Calculated properties

Within DFT (r2SCAN), an O atom (neighbours Ga at 1.90 Å (which has 4 O), Zn at 1.94 Å (4 O), Ga at 2.06 Å (5 O), In at 2.41 Å (5 O)) in amorphous multicomponent oxide with In, Ga and Zn cations in a mole ratio of 1:1:2 (non-defective cell, melt-quench realization 8) (remark: not checked against measurements; a learned potential made the glass) is found to have an initial-state O 1s core-level shift (CLS) from the mean O binding energy in the defect-free film of 0.14 eV.
The reaction Si-C + HBr → Si-Br + H-C of one molecule with one Si-C bond in organosilicate glass (SiCOH) with 25% of its bridges as Si-CH2-Si (Si32C16O48H32 model) (for a single bond of 1.85 Å chosen as representative, the attacked Si having 2 O and 2 C nearest neighbours and the leaving C having 2 H and 2 Si at 110°, 110° and 111° to the bond, before the molecule is introduced) was studied in r²SCAN+rVV10 (remark: the glass is a bond-switching model), where its net Bader charge of the silicon atom under attack equals 3.03 e and its Bader charge on the leaving C atom equals -1.45 e.
Within DFT (r2SCAN), the O atom (of those within 4 Å) whose 1s level changes most at interstitial H (charge -1) in In-Ga-O in the amorphous phase (In:Ga at. ratio 1:2) (remark: such values missed their lab check; a learned potential made the glass; some sites include a lasting rearrangement of the glass; most sites probably have a lower form) is found to have an average magnitude of C_Q = e²qQ/h for ¹⁷O across 32 sites of 4.34 MHz, a ¹⁷O NMR quadrupolar coupling magnitude abs(C_Q), lowest of 32 sites of 1.69 MHz, a largest absolute ¹⁷O quadrupole coupling constant C_Q among 32 sites of 6.35 MHz, a 1σ dispersion in the magnitude of C_Q (e²qQ/h) for ¹⁷O over 32 sites of 1.42 MHz, a ¹⁷O NQCC magnitude abs(C_Q), averaged over the 3 sites where it is bonded to 3 Ga of 5.40 MHz and a mean magnitude of the ¹⁷O quadrupolar coupling constant C_Q over the 6 sites coordinated by 2 In and 1 Ga of 5.00 MHz.
A scandium-for-aluminum substitution neighboring a titanium-for-aluminum substitution in wurtzite AlN (lowest formation energy configuration for each q) was studied in DD-r²SCAN (remark: not checked against measurements), where its relaxation volume in charge state 0 equals 11.6 Å³, its rate of change of formation energy with (001) in-plane biaxial tensile strain at charge 0 equals -358 meV/%, its rate of change of the formation energy with uniaxial-stress tensile strain along [100], q = 0, lowest value over orientations equals -141 meV/% and its strain sensitivity of the defect formation energy under [100] uniaxial tensile stress, signed maximum over orientations (q = 0) equals -120 meV/%.
Interstitial platinum in zinc-blende AsGa (F-43m) (charge +1, spin 1/2, about C1 symmetry, nucleus: As with 4 Ga at 2.46 to 2.54 Å and 1 Pt at 2.62 Å, 4.28 Å from the atom with the most spin) was studied in DD-PBE0 on HSE06 geometries (remark: the isotropic part lacks core polarization), where its isotropic hyperfine coupling to arsenic-75 equals -2.95 MHz and its ⁷⁵As anisotropic hyperfine constant b (A∥ = a + 2b) equals 17.6 MHz.
O loss from MoO2Br2* to give MoOBr2* and O* on the Si-terminated (110) facet of Mo3Si already carrying 7.4 Br adatoms per nm² (in-plane cell area 1.35 nm²) was studied in harmonic transition-state theory on RPBE//rev-vdW-DF2 (remark: the layer rearranges into a higher form than its reference, and a lower one may exist; any barrier to entering the layer is left out; no saddle, and the path may rise further; may be too fast, as any rise to the separated fragments isn't counted), where its log10 of the reactive uptake coefficient at 300 °C, excluding site blocking by the layer equals -33.5.
initially bare monoclinic HfO2(-111), after adsorbing 5.3 HCl per nm² (1.31 nm² cell) was studied in r²SCAN+rVV10 (remark: a rebuilt layer, which a real surface needn't reach; from a provisional projection), where its mean Cl-Hf ICOHP for added chlorine bonded to 1 Hf equals -3.87 eV and its mean ICOBI per Cl–Hf bond, added Cl with 1 Hf neighbours equals 0.60.
Within DFT-LDA, antipolar o-ZrO2 (Pbca) with 6.25% In cation substitution compensated by 1.56% vacancies on the O sublattice (epitaxially strained to the (111) plane of the polar phase at 0% biaxial strain, in its own lowest-energy orientation, single Zr30In2O63 SQS) (remark: not checked against measurements) is found to have a short lattice constant of the pseudocubic cell of 4.999 Å, an intermediate pseudocubic lattice parameter of 5.060 Å and a longest edge of the pseudocubic cell of 5.208 Å.
A bismuth-for-indium substitution in ordered In0.5Al0.5P (P-4m2) was studied in DD-RSH-CAM (remark: spin-orbit coupling matters here, and is left out), where its double donor level (2+/+) above Ev equals 0.57 eV, its double donor level (2+/+) below Ec equals 1.80 eV, its donor level (+/0) above Ev equals 1.07 eV and its donor level (+/0) below Ec equals 1.30 eV.
The etch step (*O)3SiF + HF(g) + NH3(g) → (*O)2SiF2 + *OH + NH3(g) (HF breaking the Si-O back bond, with NH3 as the proton's relay) on hydroxylated α-cristobalite SiO2(101) surface with a single-silanol density of 4.9 OH/nm² (surface area of 1.63 nm² per cell) was studied in transition-state theory on ωB97M-V//r²SCAN+rVV10 with a CCSD(T) cluster correction (remark: r2SCAN+rVV10 missed its lab check on barriers; the products lie above the transition state), where its log10 of the unimolecular rate constant in s⁻¹ at 25 °C, adsorbed state to transition state equals -5.7, its log10 of the unimolecular rate constant in s⁻¹ at 250 °C, adsorbed state to transition state equals 2.2 and its log10 of the unimolecular rate constant in s⁻¹ at 600 °C, adsorbed state to transition state equals 6.4.
the WF6 + GeH3 → WF5 + GeH3F TS (abstraction, gas phase) (on the doublet potential energy surface) was studied in ωB97X-D3(BJ), where its magnitude of ν_imag equals 472 cm-1, its r_W–Ge (extra reactant–reactant bond) equals 3.82 Å, its Mayer bond order of the extra tungsten–germanium bond connecting the two reactant fragments equals 0.20, its net Hirshfeld charge on the first reactant moiety equals -0.12 e and its fragment spin population of reactant 1 equals 0.31.
A boron-for-carbon substitution neighboring a missing carbon atom in 4H-CSi (P63mc) (both on k sites of C, spin moment 0 μB in charge state +1 and 1 μB in charge state 0) was studied in DD-r²SCAN (remark: such values missed their lab check), where its photon energy of vertical emission on electron capture at charge +1, if radiative equals 0.87 eV, its vertical photoionization energy for electron emission from charge state 0 equals 2.11 eV, its photon energy of vertical emission on hole capture at charge 0, if radiative equals 1.40 eV and its vertical optical transition energy for hole ionization at q = +1 equals 2.63 eV.